Simulation summary

According to LAK on r2SCAN geometries, an In atom (bonded to 4 O; 3.96 Å from the defect) at an O vacancy holding one H (charge -1; as H on metal; the missing O was bonded to 2 Ga and 1 Zn; nearest metals Zn at 1.5 Å, Ga at 1.7 Å, Ga at 2.1 Å, In at 3.3 Å and In at 3.8 Å) in a-InGaZnO₄ at a low density of 5.24 g/cm³ (remark: such values missed their lab check, which had only other elements; a learned potential made the glass; metals trap two of the electrons, and in HSE06 such forms are almost never as stable as charge +1) has a quadrupole coupling C_Q of ¹¹⁵In of 347 MHz.